Compound	Symmetry	System	Functional	Remark	Result
neutral Na atom interacting with a neutral Ba atom in vacuum	-	energies in the center-of-mass system, collision at zero impact parameter, lowest state found	scalar-relativistic CCSD(T)	not checked against measurements	minimum internuclear distance at a collision energy of 10 eV 1.754 Å; minimum internuclear distance at a collision energy of 30 eV 1.393 Å; minimum internuclear distance at a collision energy of 100 eV 1.024 Å; minimum internuclear distance at a collision energy of 300 eV 0.771 Å; minimum internuclear distance at a collision energy of 1000 eV 0.527 Å; minimum internuclear distance at a collision energy of 3000 eV 0.3521 Å
monoclinic HfO2	P21/c	N on O's site, charge +2, at a 3-fold site of O, C1 symmetry, local vibrational mode: the only one, mainly a stretch of O-N	RPBE at r²SCAN's lattice	its lab check passed, but had no case like this	harmonic frequency 950 cm-1
MgNiGe	Pnma, no. 62	(110) single crystal, in-plane transport perpendicular to [001], fully diffuse surface scattering (p = 0)	r²SCAN + a Boltzmann size-effect model	not checked against measurements; its bulk resistivity comes from a calculation that missed its lab check	line resistivity at 295 K (5 nm CD, aspect ratio 1) 60.9 μΩ·cm; line resistivity at 295 K (10 nm CD, aspect ratio 1) 44.2 μΩ·cm; line resistivity at 295 K (20 nm CD, aspect ratio 1) 35.1 μΩ·cm
one Cs atom on a free-standing 1H-TaS$_2$ monolayer with a top-bottom S vacancy pair at the closest possible separation	-	-	RPBE on rev-vdW-DF2 geometries	not checked against measurements	penetration barrier through the sheet from the landing site 5.64 eV
GaN	-	P atom occupying a N lattice site paired with a F interstitial defect ($\mathrm{P_{N}}$–$\mathrm{F_{i}}$), charge 0, spin 1/2, about Cs symmetry, nucleus: N with 4 Ga at 1.93 to 1.98 Å, 3.19 Å from the atom with the most spin	PBEsol on HSE06 geometries	this charge is never the stable one	a$_{iso}$(¹⁴N) 12.0 MHz; dipolar hyperfine coupling T of ¹⁴N (A∥ = A$_{iso}$ + 2T) 4.62 MHz; local spin population from Voronoi analysis 0.092 electrons
bare Si(100) with tilted surface dimers in a p(2×2) arrangement	-	etch step COF2(g) → COF (on 2 Si) + F (on 1 Si) (COF2 breaking its C-F bond), surface area of 1.18 nm² per cell	transition-state theory on HSE06-D3(BJ)//r²SCAN+rVV10	not checked against measurements	lg(k/s⁻¹) at 25 °C, reactant already adsorbed 3.6; lg(k/s⁻¹) at 250 °C, reactant already adsorbed 7.4; lg(k/s⁻¹) at 600 °C, reactant already adsorbed 9.4
PbS	Fm-3m, no. 225	(100) cleavage, separated between two adjacent mixed Pb–S layers, originally 2.99 Å apart	r2SCAN	-	number of broken bonds per unit area 11.2 per nm²; constrained (uniaxial-strain) modulus M normal to the plane 138 GPa
NaHg$_2$	P6/mmm, no. 191	crystal structure from r2SCAN	LAK	the lattice has imaginary phonons at 295 K in one or more functionals	mean Fermi velocity v$_F$ 11.4 ×10⁵ m/s
gaseous isopropoxodimethylaluminium dimer ([AlMe2(OiPr)]2)	-	Al atom (bonded to 2 O and 2 C; one of 2 alike), molecule in vacuo	PBEsol ΔSCF on r²SCAN+rVV10 geometries	its lab check passed, but lacked some of these elements	Al 2p3/2 CLS relative to Al coordinated to 3 Cl in an isolated AlCl$_3$ molecule -3.68 eV
an isolated pair of neutral Pd and Cd atoms	-	lowest electronic state found, relative to the separate atoms	scalar-relativistic PBE0	not checked against measurements	interaction energy at a separation of 0.35 Å 8600.3 eV; interaction energy at a separation of 0.4 Å 5909.7 eV; interaction energy at a separation of 0.45 Å 4247.8 eV; interaction energy at a separation of 0.5 Å 3152.2 eV; interaction energy at a separation of 0.6 Å 1799.1 eV; interaction energy at a separation of 0.7 Å 1025.7 eV
uncovered (111) face of rhodium	-	Cl atom (bonded to Hf) of intact adsorbed HfCl4, θ = 1.01 nm⁻²	RPBE ΔSCF on r²SCAN+rVV10 geometries	not checked against measurements	ΔE$_B$(Cl 2p3/2) relative to Hf-bonded Cl in HfCl$_4$ gas with the surface's pre-adsorption work function added -2.88 eV
thermal atomic layer deposition of ruthenium on Ru(0001) from bis(methylcyclopentadienyl)ruthenium followed by H$_2$O	-	doses: 10 Pa for 2 s then 100 Pa for 10 s, with 5 s purges	a mean-field microkinetic model on optB88-vdW//rev-vdW-DF2 (worse than guessing on published processes)	this model missed its lab check; the model has no sink for the precursor's carbon, so any that stays limits growth; self-limited growth, with solid C favoured	net Ru atom uptake per ALD cycle at 300 °C 0.27 atoms/nm²